Formula, Space group, Theory, Result, expt.
Y3Rh2Ir, P4/mmm, DFT (r2SCAN), magnetic polarization J 0.019 T; spin polarisation P(EF) -2 %, -
Pu3F8, Pm-3m, DFT (r2SCAN), magnetic polarization J 0.99 T; spin polarisation P(EF) 100 %, -
KTl2TiBr6, P-1, r2SCAN+U+rVV10, magnetic polarization J 0.035 T, -
Rb2CeScSe4, P2/m, r2SCAN+rVV10, magnetic polarization J 0.048 T, -
V(PO4)F, C2/c, r2SCAN+U, magnetic polarization J 0.14 T, -
Rb2NpCl6, Fm-3m, r2SCAN+rVV10, magnetic polarization J 0.13 T, -
BiNiO3, R3, r2SCAN+U, magnetic polarization J 0.20 T; spin polarisation P(EF) 100 %, -
Li4Fe5Sb3O16, Cm, r2SCAN+U, magnetic polarization J 0.19 T, -
Gd2VZnAs2O2, P-4m2, DFT (r2SCAN), magnetic polarization J 0.25 T; spin polarisation P(EF) 77 %, -
Cu3MgFe4O12, Im-3, r2SCAN+U, magnetic polarization J 0.54 T; spin polarisation P(EF) 100 %, -
Na3Pu3TeS8, R-3m, DFT (r2SCAN), magnetic polarization J 0.46 T, -
Fe3Se4, P-1, DFT (r2SCAN), magnetic polarization J 0.30 T; spin polarisation P(EF) -29 %, "Fe3Se4 (monoclinic, NiAs type with ordered vacancies, C2/m): saturation magnetisation 0.101 T (single crystal, 90 K, torque)"
Nb3Mn2Fe, P4/mmm, DFT (r2SCAN), magnetic polarization J 0.15 T; spin polarisation P(EF) 52 %, -
CsCeCo2Br8, R-3, r2SCAN+U+rVV10, magnetic polarization J 0.21 T, -
La6CuSb2, P-62m, r2SCAN+rVV10, magnetic polarization J 0.11 T; spin polarisation P(EF) 46 %, -
YCo4As2, P4_2/mnm, DFT (r2SCAN), magnetic polarization J 0.71 T; spin polarisation P(EF) -42 %, -
Mn2BrF3, P-3m1, r2SCAN+U+rVV10, magnetic polarization J 1.09 T, -
Ni2HfTe3, P2_1/m, r2SCAN+rVV10, magnetic polarization J 0.065 T; spin polarisation P(EF) -45 %, -
K3SrAc2O6, C2/m, DFT (r2SCAN), magnetic polarization J 0.050 T; spin polarisation P(EF) -100 %, -
Mg3Co2Ga, Fd-3m, DFT (r2SCAN), magnetic polarization J 0.15 T; spin polarisation P(EF) 18 %, -
FeGa4, Im-3m, DFT (r2SCAN), magnetic polarization J 0.25 T; spin polarisation P(EF) 66 %, -
CsRb2PuBr5, Immm, r2SCAN+rVV10, magnetic polarization J 0.19 T; spin polarisation P(EF) 77 %, -
K3Eu(BO3)2, Pnnm, DFT (r2SCAN), magnetic polarization J 0.38 T, -
FeNb3Se10, Pm, r2SCAN+rVV10, magnetic polarization J 0.092 T; spin polarisation P(EF) 40 %, -